Simulation summary

pyrophyllite-1Tc (AlSi2O5(OH)) | DD-r2SCANH | smallest vertical gap relative to the band gap Eg, both from DD-r2SCANH: 0.14 eV
hexagonal Mg3BN3 | DD-r2SCANH | smallest vertical gap relative to the band gap Eg, both from DD-r2SCANH: 0.00 eV
gamma-TeO2 (space group P212121) | DD-r2SCANH with spin-orbit coupling | smallest vertical gap relative to the band gap Eg, both from DD-r2SCANH: 0.22 eV
P2TeO7 (space group Cc, No. 9) | DD-r2SCANH with spin-orbit coupling | smallest vertical gap relative to the band gap Eg, both from DD-r2SCANH: 0.06 eV
K3Bi2O2F5 (space group P4/nmm, No. 129) | DD-r2SCANH with spin-orbit coupling | smallest vertical gap relative to the band gap Eg, both from DD-r2SCANH: 0.00 eV
Cs3TlV2O6F2 (space group P-3m1, No. 164) | DD-r2SCANH with spin-orbit coupling | smallest vertical gap relative to the band gap Eg, both from DD-r2SCANH: 0.00 eV
BiCdO2Cl (space group Cmcm, No. 63) | DD-r2SCANH with spin-orbit coupling | smallest vertical gap relative to the band gap Eg, both from DD-r2SCANH: 0.10 eV
SrCa2(O2)3 (space group P63/mmc, No. 194) | DD-r2SCANH with spin-orbit coupling | smallest vertical gap relative to the band gap Eg, both from DD-r2SCANH: 0.05 eV
SrHgHf2O6 (space group R32, No. 155) | DD-r2SCANH with spin-orbit coupling | smallest vertical gap relative to the band gap Eg, both from DD-r2SCANH: 0.00 eV
Cs3SbS4 (space group Pnma) | DD-r2SCANH with spin-orbit coupling | smallest vertical gap relative to the band gap Eg, both from DD-r2SCANH: 0.00 eV
KWSbO6 (space group Ima2, No. 46) | DD-r2SCANH with spin-orbit coupling | smallest vertical gap relative to the band gap Eg, both from DD-r2SCANH: 0.09 eV
PbLuCuS3 (space group Cmcm, No. 63) | DD-r2SCANH with spin-orbit coupling | smallest vertical gap relative to the band gap Eg, both from DD-r2SCANH: 0.46 eV
Li2BiO3 (space group C2, No. 5) | DD-r2SCANH with spin-orbit coupling | smallest vertical gap relative to the band gap Eg, both from DD-r2SCANH: 0.18 eV
Cu2WO4 (space group Fmm2, No. 42) | DD-r2SCANH with spin-orbit coupling | smallest vertical gap relative to the band gap Eg, both from DD-r2SCANH: 0.07 eV
Tl3TaO4 (space group Imm2, No. 44) | DD-r2SCANH with spin-orbit coupling | smallest vertical gap relative to the band gap Eg, both from DD-r2SCANH: 0.39 eV
Rb2MgHfS4 (space group C2, No. 5) | DD-r2SCANH with spin-orbit coupling | smallest vertical gap relative to the band gap Eg, both from DD-r2SCANH: 0.05 eV